Computed values

formula & case & functional & remark & stable charge across the gap of Si [e] \\
\hline
Si dangling bond (backed by three O) with added H near the interface of SiO2 on Si(001) under 1.5% biaxial compression & 3.3 Å into the amorphous SiO2 from interface 2 & r²SCAN & one site in one model; shallow levels aren't counted; a lower structure may be missing & 0.00 \\
HfSiO$_{4}$/Si(001) interface with As substituting the Si of a dangling bond backed by two Si and one O & 0.6 Å into the Si from interface 2, the lower (001) face of Si against HfSiO4 & r²SCAN & one site in one model; shallow levels aren't counted & 0.00 \\